{"compound": "amorphous SiO2 with 4.1×10¹⁴ OH/cm²", "system": "reaction O-H* + RuCpEt(CO)2 → O-Ru(C5H5)(CO)2* + C2H6 (RuCpEt(CO)2 = dicarbonyl(cyclopentadienyl)(ethyl)ruthenium) at a full inhibitor layer of (dimethylamino)trimethylsilane (bound by SiMe3(NMe2) + H* → SiC3H9* + C2H7N; 2.8 per nm²), 1.45 nm² supercell, gas pressure 10 Pa", "method": "transition-state theory on r2SCAN+rVV10", "remark": "not checked against measurements; from a constrained structure, not a true saddle; one patch of a glass that a learned potential made; the slab has a lower form; with estimated vibrations", "lg(A/s⁻¹) for the forward reaction of the adsorbed reactant, T = 250 °C": 12.8, "log10 of the surface reaction rate constant relative to the adsorbed state, k in s⁻¹, T = 250 °C": -23.4}
{"compound": "bare TiN(100)", "system": "reaction [C5HF6O2]* + MoO2Cl2 → Cl* + [C5HF6O2]MoO2Cl* at a full inhibitor layer of hexafluoroacetylacetone (enol) (bound by Hhfac → C5HO2F6* + ½ H2; 2.8 per nm²), 1.78 nm² cell, gas at 10 Pa", "method": "transition-state theory on r2SCAN+rVV10", "remark": "not checked against measurements; its electronic state is in doubt; with estimated vibrations", "lg(A/s⁻¹) for the forward reaction of the adsorbed reactant, T = 400 °C": 10.5, "log10 of the surface reaction rate constant relative to the adsorbed state, k in s⁻¹, T = 400 °C": -3.3}